Simulation summary

Q: What does HSE06 on r2SCAN geometries give for an O atom (bonded to 1 In and 2 Ga at 1.84 to 2.18 Å) in melt-quenched amorphous InGaZnO4 (quench rate 270 K/ps) (non-defective cell, melt-quench realization 4) (remark: such values missed their lab check; a learned potential made the glass)?
A: The ¹⁷O quadrupolar coupling constant C_Q is 6.21 MHz.